DFT results

DFT (r2SCAN) run on orthorhombic Ru₅PtAl₆ in #71 finished: imaginary part of the interband dielectric function at 0.5 eV = 45, imaginary part of the interband dielectric function at 0.75 eV = 14, imaginary part of the interband dielectric function at 1 eV = 7.4, imaginary part of the interband dielectric function at 1.25 eV = 5.6, imaginary part of the interband dielectric function at 1.5 eV = 4.3, imaginary part of the interband dielectric function at 2 eV = 5.7
DFT (r2SCAN) run on SrCu2In3 in Cmcm finished: average volume per atom = 22 Å³ per atom
DFT (r2SCAN) run on Sc6O2N in R-3 (remark: metallic, and in good metals electrons carry most of the heat) finished: Pugh's ductility index (B/G) = 1.55, vl = 7.41 km s⁻¹, shear wave velocity = 4.36 km s⁻¹, average sound velocity = 4.83 km s⁻¹, Debye temperature (ΘD) = 573 K, κph,min = 1.4 W/mK
DFT (r2SCAN) run on tetragonal NiRh₂Zn₄ in #139 finished: width of the hyperbolic region = 0.00 eV, interband ε2 averaged over 800–2500 nm = 32